DFT results

PBEsol run on SrPdSi (strontium palladium silicide) in No. 198 finished: electronic density of states near the Fermi level (within about 0.4 eV) = 0.318 states/eV per atom
HSE06 run on Pt2Al3 intermetallic in No. 164 finished: electronic density of states near the Fermi level (within about 0.4 eV) = 0.163 states/eV per atom
BEEF-vdW run on Nb5WMo4 in P4/mmm, (101) surface, 12.5 Å film (remark: doubtful) finished: electronic density of states near the Fermi level (within about 0.2 eV) = 0.929 states/eV per atom
HSE06 run on TiRh2 intermetallic, (010) thin film, ca. 8 Å thick, outermost rhodium exchanged for nickel finished: calculated bandgap = 0.00 eV
MACE-MPA-0 (machine-learned potential) run on Rb4Hg2O (rubidium mercury oxide) in No. 12 (remark: doubtful: it relaxed to a cell whose proportions differ from the given one's by over 8%) finished: atomic volume = 44.5 A^3/atom
HSE12s run on Hf2ZrTiSe8 (hafnium zirconium titanium selenide) in No. 12, freestanding sheet, number of layers: 1 finished: electron affinity = 5.14 eV
HSE03 run on Sc2TiO5 (scandium titanium oxide) in No. 63, (001) surface, slab thickness = 20.0 Å (remark: doubtful: it includes the strain energy of another functional's geometry) finished: surface energy γ = 1.16 J m-2
PBEsol run on Mg3Hf2TaN6 (magnesium hafnium tantalum nitride) in No. 12, neutral Va_Mg defect (site 1 of 2), 36 atoms per supercell finished: electronic density of states near the Fermi level (within about 0.4 eV) = 0.099 states/eV per atom
r²SCAN run on Sr4Zn3SF13 in No. 6, small pair separation (remark: doubtful: the reference from which the result counts may be unsound) finished: E(pair) − E(isolated defects) = -1.107 eV
r²SCAN run on Mg3ZrAu2 intermetallic in No. 26, neutral Va_Mg defect (next to 5 Au and 8 Mg), 24-atom simulation cell, with respect to the elemental phases (remark: doubtful: it includes the strain energy of another functional's geometry) finished: formation energy E_f = 0.85 eV
LDA run on ScTi2Ga4 in I4/mmm, (101) surface, 16.6 Å film finished: electronic density of states near the Fermi level (within about 0.2 eV) = 0.915 states/eV per atom
HSE12s run on CaMgGe (calcium magnesium germanide) in No. 129, (100) surface, slab thickness = 13.1 Å finished: calculated direct band gap = 0.411 eV
PET-OMat-S (machine-learned potential) run on AuIn3 in Pmmn, (001) surface, 18.1 Å film finished: surface energy γ = 0.34 J m-2
PBEsol run on V2CrPd intermetallic in No. 40 finished: incompressibility = 194 GPa
SCAN+rVV10 run on Ga6Sn intermetallic in No. 125, (101) surface, slab thickness = 9.4 Å (remark: doubtful: it includes the strain energy of another functional's geometry) finished: surface energy γ = 0.61 J m-2
PBEsol run on Ba3Zr2TaO9 (barium zirconium tantalum oxide) in No. 164, Cl_O defect (next to 2 Zr), substituted fraction x = 1/18 finished: electronic density of states near the Fermi level (within about 0.4 eV) = 0.211 states/eV per atom
HSE06 run on CaIrInGa2Al in Pmma, (001) surface, 7.1 Å film finished: calculated bandgap = 0.00 eV
PET-MAD-S 1.6 (machine-learned potential) run on Pb4MgSeS4 in No. 87 finished: E_f = -0.86 eV per atom
PBEsol run on FeRhPdZn intermetallic in No. 216 (remark: without LO-TO splitting) finished: maximum zone-center phonon frequency (no LO-TO splitting) = 222 1/cm
r²SCAN run on AgAu11Zn6Ga12 intermetallic in No. 157 finished: electronic density of states near the Fermi level (within about 0.4 eV) = 0.345 states/eV per atom
revPBE0 run on GaAl4N5 in I4/m finished: calculated bandgap = 5.65 eV
PET-OMat-S (machine-learned potential) run on La5InSe4 (lanthanum indium selenide) in No. 87 finished: atomic volume = 29.9 A^3/atom
LDA run on HfTiNi2Si2 (hafnium titanium nickel silicide) in No. 160, (11-20) surface, slab thickness = 9.9 Å (remark: doubtful: it includes the strain energy of another functional's geometry) finished: surface energy γ = 2.66 J m-2
WC run on ZrTiSn intermetallic, (001) thin film, ca. 8 Å thick, in the ordered crystal's own setting, outermost Sn sites occupied by Ga finished: electronic density of states near the Fermi level (within about 0.2 eV) = 1.141 states/eV per atom, degree of spin polarisation around EF = -0.64 %, largest single-site spin moment (m_max) = 0.728 Bohr magnetons
r²SCAN run on La2AuP2O in No. 12 finished: atomic volume = 21.2 A^3/atom
HSE06 run on Sc6RuCo intermetallic in No. 139, (100) surface, slab thickness = 11.1 Å finished: electronic density of states near the Fermi level (within about 0.2 eV) = 0.496 states/eV per atom, degree of spin polarisation around EF = 48.99 %, largest single-site spin moment (m_max) = 1.657 Bohr magnetons
MACE-MPA-0 (machine-learned potential) run on Mg2SeTe in I-42d finished: E_f = -1.07 eV per atom
SevenNet-l3i5 (machine-learned potential) run on GaAl2N3 (gallium aluminum nitride) in No. 157, (10-10) surface, slab thickness = 4.7 Å finished: surface energy γ = 2.00 J m-2
PBEsol run on Ag3In4Sn intermetallic in No. 156, neutral Sn_Ag defect (site 1 of 3), 32-atom simulation cell, with respect to the elemental phases (remark: doubtful) finished: formation energy E_f = -0.06 eV
PBEsol run on Li2NiO3 (lithium nickel oxide) in No. 12 finished: shortest interatomic distance = 1.867 Å
MACE-MPA-0 (machine-learned potential) run on Rh4Pd3PtO8 (rhodium palladium platinum oxide) in No. 166 finished: E_f = -0.62 eV per atom
r²SCAN run on rhombohedral β-CuCNS, Mo_Cu defect, substituted fraction x = 1/8 finished: lattice parameter a = 3.811 Å, lattice constant c = 16.31 Å, average distance from the dopant site to its nearest neighbor = 1.988 Å, per-atom volume change ΔV/V0 = 0.815 %